Crystal & Symmetry & Case & Theory & Energy relative to the unstrained cell [meV/atom] & Uniaxial stress, positive in tension [GPa] \\
\hline
Hg2SeTe & R3m & +2% uniaxial strain along [0001], other dimensions held & Stillinger-Weber (force field) & 2.768 & 1.423 \\